First-principles data

Co4Fe (I4/mmm) by SevenNet-0 (machine-learned potential) => elastic constant C44 123.7 GPa, Hill-averaged Poisson ratio 0.280, polycrystalline longitudinal elastic wave velocity vl 5.573 km s⁻¹, transverse sound velocity vt of the polycrystalline aggregate 3.080 km s⁻¹, θD^el 462.2 K
ordered NbAs0.5P0.5 (010) (Imm2), 6.9 Å slab by PBE => surface formation energy 2.36 J m-2
SnGeSi14 (P-42m), neutral Si vacancy (site 5 of 5), 32-atom cell, from the pure elements by SevenNet-0 (machine-learned potential) => formation enthalpy 2.30 eV
Zn2PBr (P3m1), two-dimensional crystal, 1 monolayer by r²SCAN+D3(BJ) => average distance from each atom to its closest neighbor 2.354 Å, thickness between the outermost atoms 3.670 Å, unit cell dimension a 3.960 Å
Ga3P2As (P3m1), neutral As antisite on the P site (As(P)) (site 2 of 2), 24 atoms per supercell by r2SCAN => average outward movement of the atoms coordinating the defect site 0.053 Å, displacement d_max of the most displaced host atom 0.063 Å
BiAsF10 (P4/m) by LDA (remark: doubtful: it includes the strain energy of another functional's geometry) => energy relative to the composition-weighted average of BiF5 and AsF5 in their I4/m forms 34.67 meV per atom
4H-ZnS (10-10) (P63mc), 6.7 Å slab by r2SCAN => electron affinity 3.59 eV; vs measured: ZnS (phase not stated): electron affinity 3.9 eV (300 K)
Al2ZnS4 (Fd-3m), neutral O at an interstitial site (O(i)), pure-element reservoirs, 28-atom supercell by LDA => formation enthalpy -0.88 eV
Ti2ZnSn (Pmmm), (110) surface, 9.5 Å film by r2SCAN => density of states within about 0.2 eV of the Fermi energy 0.979 states/eV per atom
GeSSe, neutral missing Ge atom (V(Ge)) in a sheet, supercell of 36 atoms at an in-plane biaxial strain of -1% by HSE06 (remark: doubtful) => total magnetization of the cell 2 μ_B
LiIrGa2 (Fm-3m), (110) surface, 4.3 Å film by LDA => WF 3.95 eV
C (Fd-3m) by PBE => unit cell dimension a 3.568 Å, density 3.513 g/cc, average distance from each atom to its closest neighbor 1.545 Å, minimum interatomic distance excluding H atoms 1.545 Å; vs measured: a = 3.56 Å (diamond, 298 K), density 3.51 g/cm³ (cubic)